| compound | symmetry | theory | ⟨ωp⟩ [eV] |
|---|---|---|---|
| Zr₂Se₃ | C2/m | r2SCAN+rVV10, from the Fermi surface | 3.74 |
| Zr₃O₂ | R-3c | r2SCAN, from the Fermi surface | 1.63 |
| TiCu₃Al | Cmcm | r2SCAN, from the Fermi surface | 3.91 |
| PrPaNi2In | Cmmm | r2SCAN, from the Fermi surface | 3.11 |
| LuPt₂Ga₂ | P-3m1 | r2SCAN, from the Fermi surface | 5.25 |
| HfSe | P-6m2 | r2SCAN, from the Fermi surface | 0.99 |
| Nb5O8F7 | C2/m | r2SCAN+rVV10, from the Fermi surface | 2.80 |
| NaBiInF₆ | F-43m | r2SCAN, from the Fermi surface | 2.49 |
| NaCaIn₄N₄ | P2/m | r2SCAN+rVV10, from the Fermi surface | 0.88 |
| YTe3 | I41/amd | r2SCAN+rVV10, from the Fermi surface | 6.00 |
| Sc4CN3 | Pm-3m | r2SCAN, from the Fermi surface | 4.07 |
| ordered Hg₀.₂Cd₀.₄Zn₀.₄ | R-3m | r2SCAN+rVV10, from the Fermi surface | 8.46 |
| KTi₆Bi₂ | P4/mmm | r2SCAN, from the Fermi surface | 2.03 |
| Nd₁₀Bi₅O₁₁ | I4/m | r2SCAN+rVV10, from the Fermi surface | 1.74 |
| Cu₃Be | P4/mmm | r2SCAN, from the Fermi surface | 8.46 |
| aurostibite (gold diantimonide) | - | r2SCAN+rVV10, from the Fermi surface | 4.96 |
| W7GeSi4 | P4/nmm | r2SCAN, from the Fermi surface | 2.68 |
| γ-molybdenum monocarbide | P-6m2 | r2SCAN, from the Fermi surface | 4.23 |
| Ba₂HgSbO₆ | Fm-3m | r2SCAN, from the Fermi surface | 2.82 |
| CaMg₂Sn₂ | P-3m1 | r2SCAN+rVV10, from the Fermi surface | 4.62 |
| CuAlSi | P6₃/mmc | r2SCAN, from the Fermi surface | 9.76 |
| LiNiRhSb | P4/nmm | r2SCAN, from the Fermi surface | 4.26 |
| Ti₃MoC₃ | Cmcm | r2SCAN, from the Fermi surface | 2.94 |
| Mg₂InN | P6₃/mmc | r2SCAN, from the Fermi surface | 4.88 |
| CsGa3F9 | P6/mmm | r2SCAN, from the Fermi surface | 2.34 |
| Sr7Ru3O13 | P4/mmm | r2SCAN, from the Fermi surface | 2.37 |
| Ge5AsTe4 | I4/mmm | r2SCAN+rVV10, from the Fermi surface | 4.74 |
| LiIn₂S₄ | Fd-3m | r2SCAN, from the Fermi surface | 1.52 |
| Ta2BeB2 | P4/mbm | r2SCAN, from the Fermi surface | 5.06 |
| Na₃BaCa₃ | P-6m2 | r2SCAN, from the Fermi surface | 2.55 |
| AlTi₄Si₂N₈ | R3m | r2SCAN, from the Fermi surface | 3.64 |
| Ho2Rh3Ge | R-3m | r2SCAN, from the Fermi surface | 4.44 |